bare W(110), surface W atom (bonded to 10 W, and to Sn of the adsorbate; level with the adsorbate-free surface's top heavy atom) beside reacted Sn(NMe2)4 (split into C4H12N2Sn (on W) and 2 × C2H6N (on W)), coverage 0.88 per nm² by r2SCAN on r2SCAN+rVV10 geometries (remark: other products may be lower) → ground-state QTAIM charge of W -0.04 e, Bader charge on core-ionised W, counting the hole's positive charge -0.66 e